Simulation summary

## Hf2ZrTiSe8 (space group P2/m), sheet, 1 layer
HSE06+D3 results
ionization energy: 5.93 eV

## cubic NaLi2Sb (sodium lithium antimonide) (space group Fm-3m), neutral Li_Sb center, calculated in a cell of 32 atoms
mBJ results
largest spin moment on one atom: 0.112 μB

## triclinic KNa2YBrCl5 (space group P1)
hybrid DFT (HSE06) results
density: 2.414 g/cm³
mean distance to the nearest neighbour: 2.729 Å
lattice constant a: 7.179 Å
lattice constant b: 7.223 Å
lattice constant c: 7.727 Å
mean distance from Cl to its 4 nearest neighbours: 2.885 Å

## monoclinic ordered AlAs0.375Sb0.625 (space group Pm)
TASK results
calculated widest gap near the Fermi level: 1.701 eV
calculated gap between filled and empty levels: 1.701 eV

## tetragonal KRh2P2 (potassium rhodium phosphide) (space group I4/mmm), (100)-oriented surface, 3.9 Å thick layer
hybrid DFT (HSE06) results
remark: doubtful: it includes the strain energy of another functional's geometry
surface energy: 1.06 J/m2

## Ta3MnRu2 (space group P4/mmm)
r2SCAN+rVV10 results
density of states within about 0.2 eV of the Fermi level: 0.795 states/eV per atom

## orthorhombic intermetallic Fe2Co (001) (space group Fmmm), 17.8 Å thick layer
PET-OMat-S (machine-learned potential) results
surface energy: 2.53 J/m2

## monoclinic intermetallic CaY2Cu2Al7 (space group C2/m)
DFT (r2SCAN) results
density of states within about 0.4 eV of the Fermi level: 0.373 states/eV per atom

## monoclinic RuSbAs (010) (space group P21/c), 12.8 Å thick layer
hybrid DFT (HSE06) results
calculated band gap: 0.61 eV

## orthorhombic ordered Sn0.5Ge0.5N (space group Ima2), Bi_Sn center, 1 in every 8 substituted
DFT-PBEsol results
lattice constant a: 5.627 Å
lattice constant b: 7.706 Å
lattice constant c: 5.099 Å
mean distance from the doped site to its 3 nearest neighbours: 2.373 Å
change in volume per atom: 0.242 %

## rhombohedral ordered K0.8Na0.2At (space group R-3m), Te_At center (site 2 of 3), 1 in every 15 substituted
r2SCAN+rVV10 results
calculated widest gap near the Fermi level: 2.231 eV
calculated gap between filled and empty levels: 0.578 eV

## orthorhombic intermetallic MoIrAl (100) (space group Imma), 13.7 Å thick layer
DFT-PBEsol results
density of states within about 0.2 eV of the Fermi level: 0.640 states/eV per atom

## tetragonal TaSiP (100) (space group P4/nmm), 8.5 Å thick layer
HISS results
work function: 4.83 eV

## orthorhombic LiCN (110) (space group Pnma), 10.1 Å thick layer
hybrid DFT (HSE06) results
ionization energy: 8.46 eV

## HfNb2Mo (space group P4/mmm), Pb substituting for Nb, 1 in 16
r2SCAN+rVV10 results
density of states within about 0.4 eV of the Fermi level: 1.037 states/eV per atom

## tetragonal Zn2SiGeP4 (space group I-4)
PBEsol+D3+SOC results
mean electron mass: 0.54 m_e

## Ti2CO, (110) surface slab, ≈8-Å-thick layer
DFT-PBEsol results
density of states within about 0.2 eV of the Fermi level: 0.480 states/eV per atom

## monoclinic RhCuSe4 (rhodium copper selenide) (space group P2/m), Fe_Cu center, 1 in every 4 substituted
r2SCAN+rVV10 results
density of states within about 0.4 eV of the Fermi level: 0.239 states/eV per atom
spin polarisation near the Fermi level: -10.31 %
net spin moment of the cell: 2.941 μB
largest spin moment on one atom: 2.973 μB

## orthorhombic VCoNi2Si5 (vanadium cobalt nickel silicide) (space group Imm2), (100)-oriented surface, 5.7 Å thick layer
DFT (r2SCAN) results
mean distance to the nearest neighbour: 2.284 Å
distance between the film's outermost nuclei: 3.946 Å
shortest distance between two atoms: 2.240 Å

## Cd2HgZn2Se5 (space group R3m), (11-20) surface, 8.3 Å film
HISS results
electron affinity: 4.05 eV

## tetragonal intermetallic SrCa2Ga2 (100) (space group I4/mmm), 7.3 Å thick layer
r2SCAN+SOC results
calculated band gap: 0.00 eV

## intermetallic MgRh2Zn2, (100) surface slab, ca. 14 Å thick, in the ordered crystal's own setting
DFT-PBEsol results
lattice constant a: 3.035 Å
lattice constant b: 6.888 Å
mean distance to the nearest neighbour: 2.550 Å
height between the outermost atoms: 12.89 Å

## trigonal RhPCl2 (space group P3m1), 2D sheet, 2-layer
HSE06+D3 results
calculated band gap: 2.43 eV

## monoclinic intermetallic Pd7In3 (space group C2/m)
MACE-MPA-0 (machine-learned potential) results
volume: 16.9 Å³/atom

## orthorhombic CoPTe (100) (space group Pca21), 5.8 Å thick layer
SevenNet-0 (machine-learned potential) results
surface energy: 0.48 J/m2

## tetragonal intermetallic Fe2Co5RuGa8 (space group I4/mmm)
MACE-MPA-0 (machine-learned potential) results
energy of formation: -0.24 eV/atom

## orthorhombic intermetallic Ru6Ta3Mo3Ni4 (space group Fmm2)
MACE-MPA-0 (machine-learned potential) results
energy of formation: -0.02 eV/atom

## tetragonal Ca2Ni3P4 (calcium nickel phosphide) (space group P-4m2), neutral V_Ni center (site 3 of 3), calculated in a cell of 36 atoms
DFT (r2SCAN) results
density of states within about 0.4 eV of the Fermi level: 0.476 states/eV per atom

## CaSiN2 (space group Pna21), Ge substituting for N (site 2 of 2), 1 in 16
DFT-PBEsol results
net spin moment of the cell: 1 μB
largest spin moment on one atom: 0.238 μB

## lenaite (AgFeS2)
r2SCAN-L results
largest spin moment on one atom: 3.250 μB

## orthorhombic intermetallic Ag7Cu (space group Cmmm), neutral V_Ag center (next to 12 Ag), 32-atom host supercell, Ag-rich regime
DFT (r2SCAN) results
defect formation energy: 0.81 eV

## tetragonal ZrNi5Si (zirconium nickel silicide) (space group P4/mmm)
hybrid DFT (HSE06) results
density of states within about 0.4 eV of the Fermi level: 0.237 states/eV per atom